Relaxed structures from a DFT study of the reaction ScI3* → ScI2* + I* on Al/Sc-terminated Al3Sc(111) precovered with 3.4 CH3CH(CH2)CH3 per nm²

They can include metastable forms and reference structures, such as a clean host or a free molecule. Learned potentials proposed many of the starting structures, and made any amorphous part.

A slab (Al48C16H36Sc16), relaxed in rev-vdW-DF2 with the first 32 atoms held:
116
Lattice="11.5808 0 0 -5.7904 10.0292 0 0 0 27.5" pbc="T T F"
Sc 0 0 6
Al 2.895 0 6
Sc 5.79 0 6
Al 8.686 0 6
Al -1.448 2.507 6
Al 1.448 2.507 6
Al 4.343 2.507 6
Al 7.238 2.507 6
Sc -2.895 5.015 6
Al 0 5.015 6
Sc 2.895 5.015 6
Al 5.79 5.015 6
Al -4.343 7.522 6
Al -1.448 7.522 6
Al 1.448 7.522 6
Al 4.343 7.522 6
Al 1.448 0.836 8.364
Al 4.343 0.836 8.364
Al 7.238 0.836 8.364
Al 10.133 0.836 8.364
Sc 0 3.343 8.364
Al 2.895 3.343 8.364
Sc 5.79 3.343 8.364
Al 8.686 3.343 8.364
Al -1.448 5.85 8.364
Al 1.448 5.85 8.364
Al 4.343 5.85 8.364
Al 7.238 5.85 8.364
Sc -2.895 8.358 8.364
Al 0 8.358 8.364
Sc 2.895 8.358 8.364
Al 5.79 8.358 8.364
Al 5.771 1.682 10.73
Al -1.454 4.164 10.745
Al 1.491 4.17 10.692
Al 7.253 4.213 10.721
Sc -0.018 6.651 10.742
Al 2.878 6.71 10.73
Al -4.348 9.171 10.733
Al -1.427 9.177 10.725
Al 4.347 9.222 10.715
Sc 2.865 1.632 10.767
Al -0.02 1.736 10.799
Sc 8.639 1.667 10.753
Al 4.391 4.138 10.784
Al -2.906 6.747 10.822
Sc 5.744 6.681 10.76
Al 1.488 9.156 10.798
Al 0.198 4.827 13.016
Sc 5.897 0.015 13.083
Sc 0.055 0.104 13.091
Al 4.38 2.437 13.12
Al 10.073 2.561 13.125
Al 7.162 2.715 13.07
Sc 3.013 5.026 13.062
Al 7.15 7.61 13.148
Al 4.254 7.72 13.081
Al -2.768 9.855 13.101
Sc -2.83 5.125 13.163
Al 1.46 7.45 13.169
Al 8.725 0.087 13.379
Al 1.57 2.507 13.417
Al 5.834 5.12 13.403
Al -1.337 7.544 13.372
H -1.498 5.108 14.857
C -1.82 6.177 15.009
C 7.555 0.336 15.134
H 6.429 0.364 15.135
H 3.561 4.652 15.086
C 4.618 5.033 15.144
H 0.107 0.75 15.151
C 0.937 1.506 15.179
H -2.916 6.14 15.237
H 7.816 1.378 15.417
H 2.649 0.26 15.647
H 0.413 2.364 15.647
H 5.115 4.158 15.609
H 4.34 7.124 15.662
H 3.428 2.594 15.932
H 4.296 9.392 15.944
H -0.087 7 16.007
H 2.017 8.403 16.021
H 6.724 6.681 16.067
C 1.988 0.975 16.178
C 4.609 6.18 16.177
C -1.089 6.623 16.291
H -1.959 8.624 16.322
C 2.146 9.461 16.326
C 2.868 2.091 16.733
C 3.598 9.676 16.747
H -0.292 4.64 16.759
H 2.538 5.838 16.792
C 5.981 6.371 16.818
H -5.039 9.374 16.941
H 9.567 0.711 16.983
C -1.855 7.749 16.983
H 2.255 2.853 17.246
C -0.884 5.435 17.24
C 3.54 5.923 17.247
H 0.162 9.634 17.23
C 1.313 0.211 17.322
H 6.332 5.43 17.277
H -2.867 7.412 17.259
H 3.597 1.695 17.458
H -1.854 5.004 17.539
C 1.218 9.739 17.515
H 5.95 7.142 17.603
H 3.848 9.085 17.641
H 3.747 4.984 17.786
H 7.157 0.74 17.881
H 0.606 0.866 17.859
H -1.342 8.069 17.902
H 3.511 6.739 17.987
H -3.734 9.874 18.047
H -0.354 5.75 18.153
H 1.42 9.05 18.351
